compound, space group, system, method, remark, result, experiment
BaPdO3, P63mc, "(11-20) surface, 11.3 Å film", r2SCAN+rVV10, -, IP 5.0 eV, -
tetragonal Hf5Te4, I4/m, "Br-for-Te substitution (Br_Te), 1 in 12", HSE06, doubtful: it includes the strain energy of another functional's geometry, substitution energy 1.0 eV, -
LiLa2SbO6, P21/c, "(010) surface, 8.6 Å film", PBEsol, -, IP 5.7 eV, -
MnFe11Pt2Pd2, Amm2, -, PBEsol, -, lattice parameter a 3.792 Å; unit-cell parameter b 14.78 Å; c-axis length 7.127 Å, -
scheelite-type LuVO4, I41/a, "(101) surface, 9.0 Å film", r2SCAN+rVV10, -, electron affinity 3.1 eV, -
B2 CaPd, -, "(110) surface, 12.3 Å film", r2SCAN-L, -, WF 3.1 eV, -
heterogenite (HCoO2), R-3m, "(10-10) surface, 5.8 Å film", PBEsol, -, WF 5.7 eV, -
NiAs-type magnesium selenide, P63/mmc, "(11-20) surface, 11.5 Å film", HISS+SOC, -, calculated bandgap energy 3.5 eV, "bulk MgSe (zincblende, F-43m): band gap 4.0 eV"
Hf5In3, -, "(110) film, about 11 Å thick ({100} on the underlying cubic axes), with Mg for the outermost In", PBEsol, -, density of electronic states g(E) within roughly 0.2 eV on either side of the Fermi level 1.257 states/eV per atom, -
tetragonal Ca5Ge3H, I4/mcm, "neutral H vacancy defect (Vac_H), 36-atom cell, from the pure elements", PBEsol, doubtful: it relaxed to a cell whose proportions differ from the given one's by over 8%, E_form 0.7 eV, -
hexagonal Rb2Mo3As3, P-6m2, "Cs-for-Rb substitution (Cs_Rb) (site 1 of 2), 1 in 8", r2SCAN, -, density of electronic states g(E) within roughly 0.4 eV on either side of the Fermi level 0.511 states/eV per atom, -
tetragonal AgCu4, P4/mmm, -, r2SCAN+SOC, -, density of electronic states g(E) within roughly 0.2 eV on either side of the Fermi level 0.291 states/eV per atom, -
orthorhombic VW2GeSi5, Fmm2, -, PBEsol, -, density of electronic states g(E) within roughly 0.2 eV on either side of the Fermi level 0.324 states/eV per atom, -
Mg2MnCl6, -, "O-for-Cl substitution (O_Cl) (next to 1 Mg and 2 Mn) in a sheet, 1 in 18", vdW-DF-cx, doubtful: it includes the strain energy of another functional's geometry, substitution energy 0.0 eV, -
tetragonal yttrium dicarbide, I4/mmm, "La-for-Y substitution (La_Y), 1 in 8", LDA, -, density of electronic states g(E) within roughly 0.4 eV on either side of the Fermi level 0.279 states/eV per atom, -
LaIr2Ge2, P4/nmm, -, optB88-vdW, -, density of electronic states g(E) within roughly 0.4 eV on either side of the Fermi level 0.530 states/eV per atom, -
orthorhombic Sc3Rh, Pnma, -, HSE06, doubtful: it includes the strain energy of another functional's geometry, formation enthalpy -0.7 eV atom⁻¹, -
orthorhombic lanthanum titanium trioxide, Pnma, -, OFR2, -, density of electronic states g(E) within roughly 0.4 eV on either side of the Fermi level 0.503 states/eV per atom, -
RuFeIr3, -, "(001) slab, about 10 Å thick (on the ordered crystal's own axes), with Pd for the outermost Ir", vdW-DF-C09, -, density of electronic states g(E) within roughly 0.2 eV on either side of the Fermi level 1.262 states/eV per atom; DOS spin polarization near EF 8.07 %; maximum spin magnetic moment on a single atom 1.974 μ_B, -
cubic ZrRhAs, F-43m, -, LDA, -, electron band mass 1.26 m0, -
monoclinic GaAlSSe2, Cc, "(010) surface, 11.5 Å film", PBEsol, -, electron affinity 4.0 eV, -
orthorhombic TiVNi2Si2Ge2, Fmmm, -, LDA, doubtful: it includes the strain energy of another functional's geometry, formation enthalpy -0.4 eV atom⁻¹, -
monoclinic Hf4TaSe10, C2/m, "neutral H interstitial (H_i), 30-atom cell, from the pure elements", r2SCAN+rVV10, -, E_form 0.6 eV, -
rhombohedral SrIrZnSn, R3m, "(11-20) surface, 8.8 Å film", r2SCAN+SOC, -, surface energy 1.0 J/m2, -
monoclinic Al2Ge2O7, P21/m, "In-for-Ge substitution (In_Ge) (site 1 of 2), 1 in 8", vdW-DF, doubtful: it includes the strain energy of another functional's geometry, substitution energy 1.9 eV, -
cubic Fe7Pt, Im-3m, -, GAM, -, density of electronic states g(E) within roughly 0.4 eV on either side of the Fermi level 0.682 states/eV per atom; DOS spin polarization near EF -60.83 %; maximum spin magnetic moment on a single atom 2.860 μ_B, -
tetragonal RhPd3, I4/mmm, "Pt-for-Pd substitution (Pt_Pd) (site 1 of 2), 1 in 24", vdW-DF2, -, density of electronic states g(E) within roughly 0.4 eV on either side of the Fermi level 1.698 states/eV per atom; total spin magnetic moment of the cell 0.008 μ_B; maximum spin magnetic moment on a single atom 0.001 μ_B, -
monoclinic indium vanadate, C2/m, "Ge-for-O substitution (Ge_O) (site 4 of 5), 1 in 16", PBEsol, -, substitution energy 4.4 eV, -
MgCu2, P63/mmc, "(10-10) surface, 4.3 Å film", r2SCAN, -, WF 3.7 eV, -
V3W2Mo3, Immm, -, PBEsol, -, calculated bandgap energy 0.0 eV, -
tetragonal MoRh6Ge, P4/mmm, -, PET-MAD-S 1.6 (machine-learned potential), -, cell volume per atom 14 Å³ per atom, -
tetragonal CaIn2Bi, P4/mmm, "neutral antisite In on the Ca sublattice (In_Ca), 32-atom cell, from the pure elements", HSE06, doubtful: it includes the strain energy of another functional's geometry, E_form 2.0 eV, -